DFT results

Task: estimate the optB86b-vdW on r2SCAN geometries result for the Ag_Al defect in AuAl2 (Fm-3m, cubic) (remark: not checked against measurements).
Answer: solution energy (against bulk Ag and bulk Al) 0.94 eV

Task: estimate the RPBE on rescaled r2SCAN geometries result for Cl bound to the N vacancy in HfN (Fm-3m, cubic) (Cl next to 6 Hf and 12 N, including the vacancy's formation, Cl taken from HCl with release of H2, removed N referred to the pure element) (remark: not checked against measurements).
Answer: solution energy (without zero-point energy) 6.01 eV and solution energy (with zero-point energy from r2SCAN) 6.02 eV

Task: estimate the PBEsol on r2SCAN geometries result for the Sc_Ta defect in Ta4N5 (I4/m, tetragonal) (remark: not checked against measurements).
Answer: solution energy (against bulk Sc and bulk Ta) -1.58 eV

Q: What does DD-PBE0 on r2SCAN geometries give for Ru interstitial in a-Y2O3 (charge +3, Fermi level at mid-gap, mean over cells' lowest sites) (remark: not checked against measurements; a learned potential made the glass; the glass settled further in some cells)?
A: The solution energy (against a free Ru atom) is -3.47 eV.

Task: estimate the r2SCAN+rVV10 result for one N2 molecule in amorphous Y2Si2O7 (at one cell's lowest site, centred 2.23 Å from the nearest atom of the undisturbed glass, closest contact N to O 2.57 Å) (remark: not checked against measurements; a learned potential made the glass; bonds of the glass change).
Answer: solution energy (from the free gas, negative if bound) 0.27 eV and zero-point correction to the solution energy 0.07 eV

Q: What does r2SCAN give for Rh interstitial in a-MgAl2O4 (charge +2, Fermi level at mid-gap, mean over cells' lowest sites) (remark: not checked against measurements; a learned potential made the glass)?
A: The solution energy (against bulk Rh) is 3.69 eV and the solution energy (against a free Rh atom) is -1.72 eV.

Q: What does r2SCAN+rVV10 give for one triplet O2 molecule in borosilicate glass (BSG) with 4 B atoms per 15 Si atoms (Si30B8O72 cell) (at one cell's lowest site, centred 3.15 Å from the nearest atom of the undisturbed glass, closest contact O to O 3.18 Å) (remark: not checked against measurements; the glass is a bond-switching model; the search can miss sites where the gas takes an electron or reacts)?
A: The solution energy (from the free gas, negative if bound) is -0.30 eV and the zero-point correction to the solution energy is 0.01 eV.

Q: What does optB86b-vdW on r2SCAN geometries give for Rh on Mo's site in Mo3Si (Pm-3n) (rich limits set by the pure elements or spontaneous vacancies, ignoring other compounds) (remark: not checked against measurements)?
A: The solution energy (Mo-rich, Rh from bulk Rh) is 0.68 eV and the solution energy (Si-rich, Rh from bulk Rh) is 0.28 eV.

Task: estimate the PBEsol on rescaled r2SCAN geometries result for F trapped at a vacancy of Si in Ti5Si3 (P63/mcm) (F next to 3 Ti, including the vacancy's formation, F taken from F2 gas, removed Si referred to the pure element) (remark: not checked against measurements).
Answer: solution energy (without zero-point energy) 0.04 eV and solution energy (with zero-point energy from r2SCAN) 0.06 eV

Task: estimate the r2SCAN result for an additional Ir atom in organosilicate glass (SiCOH) with a 25% fraction of CH2 bridging groups (charge 0, mean over cells' lowest sites) (remark: not checked against measurements; the glass is a bond-switching model).
Answer: solution energy (against bulk Ir) 3.63 eV and solution energy (against a free Ir atom) -3.47 eV

Q: What does r2SCAN give for Fe on C's site in W2C (P-31m) (the lowest of the inequivalent sites) (remark: not checked against measurements)?
A: The solution energy (against bulk Fe and diamond) is 3.89 eV.

Q: What does PBEsol on r2SCAN geometries give for the Ga_Ir defect in IrSi (Pnma, orthorhombic) (remark: not checked against measurements)?
A: The solution energy (against bulk Ga and bulk Ir) is 1.24 eV.

Q: What does DD-PBE0 on r2SCAN geometries give for Co interstitial in a-LaAlO3 (charge +3, Fermi level at mid-gap, mean over cells' lowest sites) (remark: not checked against measurements; a learned potential made the glass)?
A: The solution energy (against a free Co atom) is -2.44 eV.

Task: estimate the r2SCAN result for Cl bound to the Rh vacancy in RhSi (Pnma, orthorhombic) (Cl next to 4 Si and 1 Rh, including the vacancy's formation, Cl taken from HCl with release of H2, removed Rh referred to the pure element) (remark: not checked against measurements).
Answer: solution energy (without zero-point energy) 5.12 eV and solution energy (with zero-point energy) 5.12 eV

Q: What does PBEsol on r2SCAN geometries give for the W_Al defect in PtAl2 (Fm-3m, cubic) (rich limits set by the pure elements or spontaneous vacancies, ignoring other compounds) (remark: not checked against measurements)?
A: The solution energy (Pt-rich, W from bulk W) is 1.39 eV and the solution energy (Al-rich, W from bulk W) is 2.69 eV.

Q: What does RPBE on r2SCAN geometries give for Os on Si's site in ZrSi2 (Cmcm) (the lowest of the inequivalent sites) (remark: not checked against measurements)?
A: The solution energy (against bulk Os and bulk Si) is 1.22 eV.